{"formula": "monoclinic hafnium dioxide", "case": "nearest-neighbor V_O–Lu_Hf pair, defect charge +1, O site with CN = 3, host d(O–Hf) = 2.04–2.14 Å", "xc": "r2SCAN meta-GGA", "remark": "such values missed their lab check", "oxygen 1s initial-state core-level shift (CLS) in binding energy with respect to the pristine crystal, for the one atom with the highest value among 3 inequivalent types 3.1 Å from the center of the defect [eV]": 0.42, "initial-state O 1s BE shift vs. pristine bulk (one atom, 3.2 Å from defect center) [eV]": 0.77, "initial-state O 1s BE shift vs. pristine bulk (one atom, 3.3 Å from defect center) [eV]": 0.22, "initial-state O 1s BE shift vs. pristine bulk (one atom, 4.1 Å from defect center) [eV]": 0.21, "initial-state O 1s BE shift vs. pristine bulk (one atom, 4.5 Å from defect center) [eV]": 0.45, "initial-state O 1s BE shift vs. pristine bulk (one atom, 4.7 Å from defect center) [eV]": 0.31}
{"formula": "monoclinic zirconium oxide", "sg": "P21/c, monoclinic", "case": "nearest-neighbor Sr_Zr–C_O pair, defect charge -2, O site with CN = 4, host d(O–Zr) = 2.15–2.27 Å", "xc": "r2SCAN meta-GGA", "remark": "such values missed their lab check", "O 1s EB(defective) − EB(pristine), initial state only, single atom, 3rd highest value of 3 kinds of site at 3.3 Å from the defect centre [eV]": -0.94, "initial-state O 1s core-level binding energy shift relative to the pristine crystal for an atom 3.3 Å from the defect center (2nd highest value among 3 inequivalent site types at that distance) [eV]": -0.43, "oxygen 1s initial-state core-level shift (CLS) in binding energy with respect to the pristine crystal, for the one atom with the highest value among 3 inequivalent types 3.3 Å from the center of the defect [eV]": -0.30, "initial-state O 1s BE shift vs. pristine bulk (one atom, 3.5 Å from defect center) [eV]": -0.53, "initial-state O 1s BE shift vs. pristine bulk (one atom, 3.7 Å from defect center) [eV]": -0.72}
{"formula": "rhombohedral perovskite lanthanum aluminum oxide", "case": "nearest-neighbor V_La–N_O pair, defect charge of +2", "xc": "r2SCAN meta-GGA", "remark": "such values missed their lab check", "initial-state O 1s BE shift vs. pristine bulk (one atom, 1.9 Å from defect center) [eV]": 4.49, "initial-state O 1s BE shift vs. pristine bulk (one atom, 2.3 Å from defect center) [eV]": 4.59, "initial-state O 1s BE shift vs. pristine bulk (one atom at 2.5 Å from the defect center, lower-valued of 2 distinct environments there) [eV]": 0.21, "initial-state chemical shift of the oxygen 1s binding energy, referenced to the perfect lattice, for the atom with the higher value of 2 distinct kinds lying 2.5 Å from the centre of the defect [eV]": 0.39, "initial-state O 1s BE shift vs. pristine bulk (one atom, 2.8 Å from defect center) [eV]": 0.23, "initial-state O 1s BE shift vs. pristine bulk (one atom, 3.2 Å from defect center) [eV]": 0.13}
{"formula": "cubic indium sesquioxide", "case": "nearest-neighbor Ti_In–Ga_In pair, defect charge +1, In site with CN = 6, host d(In–O) = 2.13–2.23 Å", "xc": "r2SCAN meta-GGA", "remark": "such values missed their lab check", "initial-state O 1s BE shift vs. pristine bulk (one atom, 1.1 Å from defect center) [eV]": 0.28, "initial-state O 1s BE shift vs. pristine bulk (one atom, 2.5 Å from defect center) [eV]": 0.45, "initial-state O 1s BE shift vs. pristine bulk (one atom at 2.6 Å from the defect center, lower-valued of 2 distinct environments there) [eV]": 0.36, "initial-state chemical shift of the oxygen 1s binding energy, referenced to the perfect lattice, for the atom with the higher value of 2 distinct kinds lying 2.6 Å from the centre of the defect [eV]": 0.49, "initial-state O 1s BE shift vs. pristine bulk (one atom at 2.7 Å from the defect center, lower-valued of 2 distinct environments there) [eV]": 0.30, "initial-state chemical shift of the oxygen 1s binding energy, referenced to the perfect lattice, for the atom with the higher value of 2 distinct kinds lying 2.7 Å from the centre of the defect [eV]": 0.44}
{"formula": "HfZrO4 (hafnium zirconate)", "sg": "Pc, monoclinic", "case": "nearest-neighbor Ga_Hf–Al_Hf pair, defect with net charge -2 in the polar orthorhombic polymorph, (001) planes occupied alternately by hafnium and zirconium", "xc": "r2SCAN meta-GGA", "remark": "such values missed their lab check", "initial-state O 1s BE shift vs. pristine bulk (one atom, 1.0 Å from defect center) [eV]": -0.46, "initial-state O 1s BE shift vs. pristine bulk (one atom, 1.7 Å from defect center) [eV]": -1.13, "initial-state O 1s BE shift vs. pristine bulk (one atom at 2.4 Å from the defect center, lower-valued of 2 distinct environments there) [eV]": -0.53, "initial-state chemical shift of the oxygen 1s binding energy, referenced to the perfect lattice, for the atom with the higher value of 2 distinct kinds lying 2.4 Å from the centre of the defect [eV]": -0.36, "initial-state O 1s BE shift vs. pristine bulk (one atom, 2.8 Å from defect center) [eV]": -0.45, "O 1s EB(defective) − EB(pristine), initial state only, single atom, 3rd highest value of 3 kinds of site at 2.9 Å from the defect centre [eV]": -0.53}